Task: estimate the r²SCAN+D3(BJ)-ATM result for NbZr₅C₅ [No. 12].
Answer: ΔH_f -0.94 eV per atom

Task: estimate the SG4 result for Nb₂Pb₃O₈ [No. 166].
Answer: directionally averaged hole effective mass (harmonic mean) 0.879 m_0

Task: estimate the r²SCAN+SOC result for GaZnLa [No. 46].
Answer: calculated bandgap 0.00 eV

Task: estimate the PBEsol result for AlGaFe [No. 131] (remark: not the ground state).
Answer: c13 105.6 GPa, c33 310.0 GPa, c44 66.66 GPa, largest atomic spin magnetic moment 0.877 μ_B, Poisson's ratio (Hill) 0.269 and longitudinal acoustic velocity (polycrystalline average) 6.151 km/s

Task: estimate the r²SCAN result for Bi₂InCu₂ [No. 11] (remark: doubtful: it includes the strain energy of another functional's geometry).
Answer: ΔH_f 0.15 eV per atom

Q: What does HSE12 give for Co₅Ru [No. 189] (remark: doubtful: the cell isn't fully relaxed)?
A: The calculated bandgap is 0.00 eV.

Q: What does HSE06 give for Cu₃Ru₂Mo₃ [No. 155]?
A: The density of states within about 0.2 eV of the Fermi energy is 0.433 states/eV per atom, the Hill shear modulus is 79.97 GPa, the aggregate Young's modulus Y (VRH) is 214.0 GPa, the c11 is 351.4 GPa, the c12 is 161.8 GPa and the c13 is 162.6 GPa.

Q: What does LDA give for SnInPtCa [No. 36] (at 2 GPa)?
A: The density of states within about 0.2 eV of the Fermi energy is 0.346 states/eV per atom.

Q: What does HISS give for Pt₉RuW₂ [No. 123]?
A: The calculated bandgap is 0.00 eV.

Q: What does PBEsol give for GaAg₇ [No. 69]?
A: The Debye temperature from elastic constants is 203.8 K.

Q: What does PBEsol give for NbRh2 [Fd-3m]?
A: The average volume per atom is 15.2 Å3/atom.

Task: estimate the BEEF-vdW result for W6NiGa [Pm-3] (remark: doubtful).
Answer: 589 nm extinction coefficient 3.623

Q: What does r²SCAN give for InZnF₆ [No. 148]?
A: The average volume per atom is 13.2 Å3/atom.

Q: What does r²SCAN give for SrCuZnAs2 [I-4m2]?
A: The mass per unit volume is 5.935 g/cm³, the average nearest-neighbor distance is 2.663 angstrom, the cell parameter a is 4.015 angstrom, the lattice parameter c is 12.71 angstrom and the mean distance d_avg of the 4 nearest atoms from the Cu site is 2.504 angstrom.

Q: What does r²SCAN give for CdAg₂GeS₃Te [No. 1]?
A: The electron effective mass m* is 0.13 m_0.

Task: estimate the PET-OMat-S (machine-learned potential) result for Ir5Pd [P4/mmm] (on the lattice of Pt5Pd).
Answer: c44 125.4 GPa, Poisson's ratio (Hill) 0.254, longitudinal acoustic velocity (polycrystalline average) 4.439 km/s, polycrystalline shear wave velocity 2.548 km/s and Debye temperature from elastic constants 337.6 K

Q: What does PBEsol give for BiSbSe₃ [No. 11]?
A: The electron effective mass m* is 0.11 m_0.

Task: estimate the r²SCAN result for CoMn₃W₂ [No. 166] (same cell size and shape as Nb₂Mn₃Co).
Answer: density of states within about 0.2 eV of the Fermi energy 1.043 states/eV per atom

Task: estimate the r²SCAN result for ZrHf₄N₄ [No. 87].
Answer: cell parameter a 7.202 angstrom, lattice parameter c 4.504 angstrom, mass per unit volume 12.24 g/cm³ and average nearest-neighbor distance 2.217 angstrom

Task: estimate the PBEsol result for CuPtPS₂ [No. 36].
Answer: ΔH_f -0.52 eV per atom

Q: What does r²SCAN give for Al2InGa5As7Sb [Pm] (-1% uniaxial strain along [001])?
A: The average volume per atom is 24.1 Å3/atom.

Q: What does MACE-MPA-0 (machine-learned potential) give for Zn₂TlCsSb₂ [No. 164] (remark: without LO-TO splitting)?
A: The maximum zone-center phonon frequency (no LO-TO splitting) is 184 1/cm.

Task: estimate the PBEsol result for Ba₂KO₆I [No. 148] (remark: without LO-TO splitting).
Answer: maximum zone-center phonon frequency (no LO-TO splitting) 694 1/cm

Task: estimate the PET-OMAD-S (machine-learned potential) result for MoTi₄Si₃ [No. 65] (remark: without LO-TO splitting).
Answer: maximum zone-center phonon frequency (no LO-TO splitting) 371 1/cm